DFT results

Task: estimate the HSE result for LaEr3S6 in P21/m (remark: 4f levels left out).
Answer: calculated least direct gap 1.81 eV

Task: estimate the HSE result for tetragonal F2 O5 Ra3 Sc2 in I4/mmm.
Answer: calculated least direct gap 5.07 eV, calculated band gap with spin-orbit coupling 4.84 eV and calculated least direct gap with spin-orbit coupling 5.01 eV

Q: What does HSE give for monoclinic HgC₄N₂H₄Br₂ in C2/m?
A: The calculated least direct gap is 3.43 eV, the calculated band gap with spin-orbit coupling is 3.02 eV and the calculated least direct gap with spin-orbit coupling is 3.38 eV.

In experiments on Ag1 Al1 P2 Se6 (monoclinic), the band gap is 2.42 eV.
Task: estimate the HSE result for monoclinic Ag1 Al1 P2 Se6 in C2.
Answer: calculated least direct gap 2.28 eV and calculated band gap with spin-orbit coupling 1.98 eV

Q: What does HSE give for monoclinic K2 La1 O4 Tl1 in P2/m?
A: The calculated least direct gap is 2.57 eV, the calculated band gap with spin-orbit coupling is 2.32 eV and the calculated least direct gap with spin-orbit coupling is 2.57 eV.

Q: What does HSE give for cubic O7 Sm2 Zr2 in Fd3̄m (remark: 4f levels left out)?
A: The calculated least direct gap is 4.88 eV.

Q: What does r²SCAN+rVV10 give for monoclinic C₇H₇CuINO₂ in P2₁/c?
A: The calculated least direct gap is 1.04 eV and the calculated band gap with spin-orbit coupling is 1.01 eV.

Task: estimate the HSE result for Ruddlesden-Popper Ca₃Ru₂O₇.
Answer: calculated least direct gap 0.69 eV

Task: estimate the HSE result for monoclinic B2 Eu1 F10 H1 in P2₁/m.
Answer: calculated least direct gap 4.61 eV

Task: estimate the HSE result for cubic Ce1 K2 O6 Pu1 in Fm3̄m.
Answer: calculated least direct gap 2.42 eV

Q: What does HSE give for Eu2VO4(CO3) in P-1?
A: The calculated least direct gap is 0.13 eV.

Task: estimate the HSE result for monoclinic Cd1 Cl6 K1 Mn1 in C2/c.
Answer: calculated least direct gap 1.95 eV